Computed values

We ran ωB97M-V//ωB97X-D3(BJ) on the gas-phase dissociative ionization e⁻ + Si(SiMe3)Cl3 → SiCl3 + SiMe3⁺ + 2 e⁻ (remark: not checked against measurements) and found that its thermochemical threshold energy at 0 K is 9.71 eV.

We ran PBE0-D3(BJ)//ωB97X-D3(BJ) on the gas-phase dissociative electron attachment e⁻ + ZnH(SiMe3) → ZnH + SiMe3⁻ (remark: not checked against measurements) and found that its thermochemical threshold energy at 0 K is 2.04 eV.

We ran ωB97M-V//ωB97X-D3(BJ) on the dissociative attachment of a free electron to WO(OH) (gas phase, products W(OH)⁻ and O) (remark: not checked against measurements) and found that its thermochemical threshold energy at 0 K is 6.60 eV.

We ran r2SCAN-D4//ωB97X-D3(BJ) on the gas-phase dissociative electron attachment e⁻ + LaCl3(AsH3) → LaCl2(AsH3)⁻ + Cl (remark: not checked against measurements; a ground state's spin is unsure) and found that its thermochemical threshold energy at 0 K is 4.19 eV.

When the gas-phase dissociative ionization e⁻ + MoF3Cl2 → MoF2Cl2 + F⁺ + 2 e⁻ is calculated with PBE0-D3(BJ)//ωB97X-D3(BJ) (remark: not checked against measurements), the thermochemical threshold energy at 0 K is 21.02 eV.

We ran PBE0-D3(BJ)//ωB97X-D3(BJ) on the dissociative attachment of a free electron to IrF<sub>3</sub> (gas phase, products IrF<sub>2</sub>⁻ and F) (remark: not checked against measurements) and found that its thermochemical threshold energy at 0 K is 0.53 eV.

We ran r2SCAN-D4//ωB97X-D3(BJ) on the gas-phase dissociative ionization e⁻ + Ti(C5Me5)(OMe) → Ti(C5Me5)⁺ + OCH3 + 2 e⁻ (remark: not checked against measurements) and found that its thermochemical threshold energy at 0 K is 9.99 eV.

When the gas-phase electron-impact dissociative ionization SrI + e⁻ → I⁺ + Sr + 2e⁻ is calculated with ωB97M-V//ωB97X-D3(BJ) (remark: not checked against measurements; the neutral has a lower form), the thermochemical threshold energy at 0 K is 13.02 eV.

We ran PBE0-D3(BJ)//ωB97X-D3(BJ) on the gas-phase dissociative ionization e⁻ + BMe2(PH3) → BMe2 + PH3⁺ + 2 e⁻ (remark: not checked against measurements) and found that its thermochemical threshold energy at 0 K is 10.79 eV.

We ran B2GP-PLYP-D3(BJ)//ωB97X-D3(BJ) on the electron-induced cleavage of a free Nb(NH<sub>2</sub>)<sub>4</sub> molecule into neutral Nb(NH<sub>2</sub>)<sub>3</sub>, the NH<sub>2</sub>⁺ fragment ion and 2 outgoing electrons (remark: not checked against measurements) and found that its thermochemical threshold energy at 0 K is 15.08 eV.

When the gas-phase reaction e + PdOBr → PdBr + O⁺ + 2e is calculated with ωB97M-V//ωB97X-D3(BJ) (remark: not checked against measurements), the thermochemical threshold energy at 0 K is 15.93 eV.

We ran ωB97M-V//ωB97X-D3(BJ) on the gas-phase dissociative electron attachment e⁻ + HfCpMe → HfCp + CH3⁻ (remark: not checked against measurements; spin-contaminated) and found that its thermochemical threshold energy at 0 K is 3.08 eV.

When the gas-phase DEA reaction RhO<sub>3</sub> + e⁻ → RhO<sub>2</sub> + O⁻ is calculated with r2SCAN-D4//ωB97X-D3(BJ) (remark: not checked against measurements; the double hybrid and the other functionals disagree), the thermochemical threshold energy at 0 K is 2.25 eV.

When the gas-phase dissociative ionization e⁻ + HfCl4(py) → HfCl3(py)⁺ + Cl + 2 e⁻ (py: pyridine) is calculated with PBE0-D3(BJ)//ωB97X-D3(BJ) (remark: not checked against measurements), the thermochemical threshold energy at 0 K is 10.28 eV.

When the gas-phase EI fragmentation CFClI + e⁻ → [CClI]⁺ + F + 2e⁻ is calculated with ωB97M-V//ωB97X-D3(BJ) (remark: not checked against measurements), the thermochemical threshold energy at 0 K is 12.89 eV.

We ran ωB97M-V//ωB97X-D3(BJ) on the gas-phase ion-pair formation e⁻ + Nb(NtBu)Cl3 → Nb(NtBu)Cl2⁺ + Cl⁻ + e⁻ (remark: not checked against measurements) and found that its thermochemical threshold energy at 0 K is 8.59 eV.

We ran B2GP-PLYP-D3(BJ)//ωB97X-D3(BJ) on the gas-phase dissociative electron attachment e⁻ + GeCl3(OCH2CF3) → GeCl3⁻ + OCH2CF3 (remark: not checked against measurements) and found that its thermochemical threshold energy at 0 K is -0.08 eV.

When the gas-phase reaction e + LaH<sub>3</sub> → LaH<sub>2</sub> + H⁺ + 2e is calculated with B2GP-PLYP-D3(BJ)//ωB97X-D3(BJ) (remark: not checked against measurements), the thermochemical threshold energy at 0 K is 16.37 eV.

We ran ωB97M-V//ωB97X-D3(BJ) on the gas-phase dissociative electron attachment e⁻ + Si(O)HMe → SiHMe⁻ + O (remark: not checked against measurements) and found that its thermochemical threshold energy at 0 K is 5.80 eV.

When the gas-phase dissociative ionization e⁻ + SnH3(NEt2) → SnH3 + NEt2⁺ (rearranged) + 2 e⁻ is calculated with PBE0-D3(BJ)//ωB97X-D3(BJ) (remark: not checked against measurements), the thermochemical threshold energy at 0 K is 7.54 eV.

We ran ωB97M-V//ωB97X-D3(BJ) on the gas-phase dissociative electron attachment e⁻ + P(tBu)Cl2 → P(tBu)Cl⁻ + Cl (remark: not checked against measurements) and found that its thermochemical threshold energy at 0 K is 2.25 eV.

When the gas-phase dissociative ionization e⁻ + InH2Cl → InHCl + H⁺ + 2 e⁻ is calculated with B2GP-PLYP-D3(BJ)//ωB97X-D3(BJ) (remark: not checked against measurements), the thermochemical threshold energy at 0 K is 16.40 eV.

When the gas-phase ion-pair dissociation e⁻ + TaCl<sub>2</sub>(OH) → TaCl(OH)⁺ + Cl⁻ + e⁻ is calculated with B2GP-PLYP-D3(BJ)//ωB97X-D3(BJ) (remark: not checked against measurements; a ground state's spin is unsure), the thermochemical threshold energy at 0 K is 8.65 eV.

We ran B2GP-PLYP-D3(BJ)//ωB97X-D3(BJ) on the gas-phase ion-pair formation e⁻ + ZrCp(OH)3 → ZrCp(OH)2⁺ + OH⁻ + e⁻ (remark: not checked against measurements) and found that its thermochemical threshold energy at 0 K is 9.23 eV.